{"compound": "amorphous HfO2 with 6.7 OH/nm²", "system": "reaction [C6H5S]* + HfCl4 → Cl* + [C6H5S]HfCl3 at a full inhibitor layer of benzenethiol (bound by PhSH + OH* → C6H5S* + H2O; 4.2 per nm²), less one molecule per cell,, 1.19 nm² slab cell, gas phase at 10 Pa", "method": "transition-state theory on r2SCAN+rVV10", "remark": "not checked against measurements; from a constrained structure, not a true saddle; in the adsorbed product the ligand only bridges to the surface; one patch of a glass that a learned potential made; the products lie above the transition state; with estimated vibrations", "log10 of the net turnover frequency in s⁻¹ at 150 °C, neglecting competing reactions": 3.6, "log10 of the net turnover frequency in s⁻¹ at 250 °C, neglecting competing reactions": 3.6, "log10 of the net turnover frequency in s⁻¹ at 350 °C, neglecting competing reactions": 3.0}
{"compound": "gaseous CuCl(PMe3)", "system": "name: chloro(trimethylphosphine)copper", "method": "PBE0-D3(BJ)//ωB97X-D3(BJ)", "remark": "not checked against measurements; the double hybrid and the other functionals disagree", "ionization energy without geometry relaxation [eV]": 8.61, "IE_ad [eV]": 8.31}
{"compound": "H-loss channel forming SrH⁻ in DEA to gaseous SrH2", "method": "CCSD(T)//ωB97X-D3(BJ)", "remark": "not checked against measurements", "thermochemical threshold E_th(0 K) [eV]": 1.45}
{"compound": "N* adlayer on C54-TiSi2(131) (Si/Ti termination, a < b < c)", "system": "1.11 nm² of surface per periodic cell", "method": "rev-vdW-DF2", "remark": "the surface itself rearranges", "work function of the adsorbate-covered surface at 16.3 per nm² [eV]": 5.33, "mean net charge per adsorbate from Bader analysis, coverage 16.3 per nm² [e]": -2.06}
{"compound": "gaseous C2H5F", "system": "name: fluoroethane", "method": "ωB97X-D3(BJ)", "sum of Hirshfeld atomic charges in the CH3 group [e]": 0.03, "sum of Hirshfeld atomic charges in the CH2 group [e]": 0.11, "F partial atomic charge (Hirshfeld) [e]": -0.13}
{"compound": "gaseous CoCp(PH3)", "system": "name: (cyclopentadienyl)(phosphine)cobalt", "method": "ωB97M-V//ωB97X-D3(BJ)", "Co 3d weight in the excess-electron MO of the relaxed anion [%]": 62, "Co 4s weight in the excess-electron MO of the relaxed anion [%]": 14, "C 2p weight in the excess-electron MO of the relaxed anion [%]": 6, "H 1s weight in the excess-electron MO of the relaxed anion [%]": 5, "P 3p weight in the excess-electron MO of the relaxed anion [%]": 5, "residual weight of the relaxed anion's extra-electron orbital after projecting out the occupied free-atom shells [%]": 8}
{"compound": "the reaction NH* → H* + N* on N/Ti-terminated TiN(100)", "method": "r2SCAN+rVV10//rev-vdW-DF2", "remark": "the same calculation in rev-vdW-DF2 missed its lab check", "reaction barrier measured from the adsorbed reactant [eV]": 2.49}
{"compound": "a-Si3N4 surface bearing 4.3 NH2 groups and 4.3 NH groups per nm²", "system": "bis(cyclopentadienyl)ruthenium adsorbed, cell footprint 1.16 nm²", "method": "transition-state theory on ωB97M-V//r2SCAN+rVV10", "remark": "not checked against measurements; one patch of a glass that a learned potential made; the slab has a lower form", "Arrhenius activation energy for molecular desorption (250 °C) [eV]": 0.78, "log10 of the molecular desorption rate constant in s⁻¹ at 150 °C": 7.2, "log10 of the molecular desorption rate constant in s⁻¹ at 250 °C": 9.0, "log10 of the molecular desorption rate constant in s⁻¹ at 350 °C": 10.2, "log10 of the molecular desorption rate constant in s⁻¹ at 450 °C": 11.0}
{"compound": "α-cristobalite SiO2(101) with 4.9 single silanols per nm²", "system": "band of the C-C stretch of CH2 bonded to C and Si (mixed with the C-C stretch of CH3 bonded to C; skeletal bend at Si bonded to C and three O; the higher in wavenumber of 2 such; one mode per cell) at the reacting site after the step O-H* + Si(nPr)(OMe)3 → O-Si(nPr)(OMe)2* + MeOH, 1.6 nm² cell", "method": "rev-vdW-DF2", "remark": "such values missed their lab check in r2SCAN+rVV10; the product may have lower forms", "harmonic vibrational frequency [cm⁻¹]": 1052}
{"compound": "transition state of the gas-phase reaction Si(CH3)3(NHSi(CH3)3) + cyclo[CH2SiH2CH2SiH2] → Si(CH3)3(CH2SiH2CH2SiH2NHSi(CH3)3)", "system": "singlet path; second reactant: a molecular model of a carbosilane ring of two Si; surface modeled: a low-k organosilicate", "method": "ωB97X-D3(BJ)", "imaginary frequency magnitude [cm⁻¹]": 171, "q_Hirshfeld (first reactant fragment) [e]": 0.25}
{"compound": "SiHCl3(ads) → SiHCl2(ads) + Cl(ads) on Si-terminated TaSi2(10-12)", "method": "r2SCAN+rVV10//rev-vdW-DF2", "remark": "the same calculation in rev-vdW-DF2 missed its lab check; a lower path, on which other bonds change too, may exist", "reaction barrier measured from the adsorbed reactant [eV]": 0.54, "energy of the activated complex relative to the reactant in the gas phase [eV]": 0.13}
{"compound": "a Si dangling bond (backed by two Si and one Ge) near the interface of SiO2 on Si0.75Ge0.25(110) strained to Si", "system": "0.9 Å into the Si0.75Ge0.25 from interface 2", "method": "r2SCAN", "remark": "one site in one model; one charge is only metastable; the same calculation in HSE06 failed its lab check on Si and SiC", "(+1/0) charge transition level above the VBM of Si0.75Ge0.25 [eV]": -0.22, "(0/-1) charge transition level above the VBM of Si0.75Ge0.25 [eV]": 0.67}
{"compound": "Al(CH3)2Cl(ads) + TiBr4(ads) → Al(CH3)2BrCl(ads) + TiBr3(ads) on Al-terminated γ-TiAl(110)", "method": "harmonic transition-state theory on r2SCAN+rVV10//rev-vdW-DF2", "remark": "the same calculation in rev-vdW-DF2 missed its lab check on barriers; the energy of spin polarization is rev-vdW-DF2's; the program warned about an electronic state; close to its periodic image, so may depend on the cell's size; only an estimate, as no saddle converged; the slab's lower magnetic state isn't used; further bonds break past the saddle", "200 °C forward rate constant per site at unit coverages, log10(k/s⁻¹)": 0.5, "300 °C forward rate constant per site at unit coverages, log10(k/s⁻¹)": 2.4, "400 °C forward rate constant per site at unit coverages, log10(k/s⁻¹)": 3.8, "log10 of the reverse rate coefficient in s⁻¹ per surface site at 300 °C, for unit coverages of the reacting species": 5.7}
{"compound": "gold atom replacing molybdenum in a free-standing 2H-MoTe2 monolayer", "method": "dielectric-dependent range-separated hybrid r2SCAN", "remark": "such values missed their lab check", "transition level ε(0/1-) measured from the VBM [eV]": 1.24, "transition level ε(0/1-) measured down from the CBM [eV]": 0.66, "(0/-1) transition level referenced to vacuum [eV]": -4.15}
{"compound": "amorphous Al2O3 with 7.2 OH/nm²", "system": "reaction O-[C3H9Si]* + WCl5 → O-WCl4* + [C3H9Si]Cl at a full inhibitor layer of (dimethylamino)trimethylsilane (bound by SiMe3(NMe2) + H* → SiC3H9* + C2H7N; 2.7 per nm²), cell footprint 1.11 nm²", "method": "r2SCAN+rVV10", "remark": "one patch of a glass that a learned potential made; the slab has a lower form", "QTAIM charge of the reacting O atom at the transition state [e]": -1.31, "QTAIM charge of the reacting Si atom at the transition state [e]": 2.85, "QTAIM charge of the reacting W atom at the transition state [e]": 2.41, "QTAIM charge of the reacting Cl atom at the transition state [e]": -0.60}
{"compound": "B + Zn system (two neutral atoms in free space)", "system": "most stable electronic state found", "method": "scalar-relativistic r2SCAN", "HOMO energy at 0.35 Å [eV]": -6.13, "HOMO energy at 0.4 Å [eV]": -6.09, "HOMO energy at 0.45 Å [eV]": -5.98, "HOMO energy at 0.5 Å [eV]": -5.66, "HOMO energy at 0.6 Å [eV]": -6.18, "HOMO energy at 0.7 Å [eV]": -6.21}